Calculated properties

VN (vanadium nitride) (P-6m2, #187), platinum diffusing by the vacancy mechanism, substituting for V, as a complex with a vacant V site | r2SCAN (remark: a structure wasn't relaxed in its final electronic state) | net atomic charge of Pt from Bader analysis, lowest-energy state 0.37 e | magnetic moment of the platinum atom in the minimum-energy configuration 0.01 μB | defect relaxation volume in the ground state 3.8 Å³ | nearest platinum-nitrogen separation in the lowest-energy state 2.03 Å
InGaZnO₄ (IGZO) (P2/m, #10), interstitial nitrogen, Ga and Zn ordered in rows, charge 0, spin 1/2, about Cs symmetry, nucleus: In with 6 O at 2.11 to 2.26 Å, 2.93 Å from the atom with the most spin, mean of 2 alike | r2SCAN on HSE06 geometries | NQCC of ¹¹⁵In 184 MHz | ∫(ρ↑ − ρ↓) dV over the atom's Voronoi cell 0.009 electrons